DFT results

Q: What does transition-state theory on rev-vdW-DF2//r2SCAN+rVV10 give for the reaction O-AlMe(OiPr)* + H2 → O-AlH(OiPr)* + CH4 (co-reactant's ligand exchange; following O-H* + AlMe2(OiPr) → O-AlMe(OiPr)* + CH4; the grafted Al is bonded to one O and one OH of the surface) on (101)-oriented alpha-cristobalite SiO2 with a silanol number of 4.9 OH/nm2 (all single silanols) (cell area 1.63 nm²) (remark: r2SCAN+rVV10 missed its lab check on barriers)?
A: The log10 of the gas-surface reaction rate per available site (s⁻¹) at a reactant partial pressure of 1 Torr and 100 °C is -22.5, the log10 of the gas-surface reaction rate per available site (s⁻¹) at a reactant partial pressure of 1 Torr and 200 °C is -17.1, the log10 of the gas-surface reaction rate per available site (s⁻¹) at a reactant partial pressure of 1 Torr and 300 °C is -13.5 and the log10 of the gas-surface reaction rate per available site (s⁻¹) at a reactant partial pressure of 1 Torr and 400 °C is -11.0.